DFT results

formula & case & functional & remark & P 2p3/2 core ionization energy (relative to the vacuum level of the surface with no adsorbate, calibrated using one experimental peak) [eV] \\
\hline
OH-terminated m-HfO$_{2}$(001) (7.6 bridging OH nm⁻²) & P atom (bonded to 3 H, and to Hf of the surface) of intact adsorbed PH3, coverage = 0.95/nm2 & HSE06 ΔSCF on r²SCAN+rVV10 geometries & its lab check passed, but had no case like this & 136.64 \\